## beta-Si3N4 (P63/m), Sb on Si's site, charge 0, spin 1/2, about Cs symmetry, nucleus: N with 2 Si at 1.67 to 1.70 Å and 1 Sb at 2.03 Å, 2.03 Å from the atom with the most spin, mean of 2 alike
r2SCAN on HSE06 geometries results
remark: this charge is never the stable one
quadrupole coupling eQVzz/h of ¹⁴N: -1.98 MHz
net spin on the atom (in its Voronoi cell): 0.214 electrons

## wurtzite GaN, W at an interstitial site, charge +3, spin 1/2, about Cs symmetry, nucleus: N with 4 Ga at 1.94 to 2.08 Å and 1 W at 2.48 Å, 2.48 Å from the atom with the most spin
r2SCAN on HSE06 geometries results
quadrupole coupling eQVzz/h of ¹⁴N: 0.16 MHz
net spin on the atom (in its Voronoi cell): 0.006 electrons

## hexagonal BN, N-site C, at the measured lattice, charge 0, spin 1/2, about D3h symmetry, nucleus: N with 3 B at 1.44 to 1.45 Å, 4.35 Å from the atom with the most spin, mean of 3 alike
r2SCAN on HSE06 geometries results
quadrupole coupling eQVzz/h of ¹⁴N: 0.06 MHz
net spin on the atom (in its Voronoi cell): 0.009 electrons

## sinoite (Si₂N₂O), H–H complex (Hᵢ–Hᵢ), charge +1, spin 1/2, about C1 symmetry, nucleus: N with 3 Si at 1.72 to 1.73 Å, 2.46 Å from the atom with the most spin
r2SCAN on HSE06 geometries results
remark: this charge is never the stable one
quadrupole coupling eQVzz/h of ¹⁴N: -1.90 MHz
net spin on the atom (in its Voronoi cell): 0.054 electrons